Computed values

r²SCAN predicts that WPt6Ag in P4/mmm, tetragonal (remark: metallic, and in good metals electrons carry most of the heat) has a B/G of 2.88, a longitudinal acoustic velocity of 4.32 km s⁻¹, a shear-wave speed cs of 2.10 km s⁻¹, a Debye velocity of 2.36 km s⁻¹, a Debye temperature (ΘD) of 283 K and a κL,min of 0.77 W m⁻¹ K⁻¹.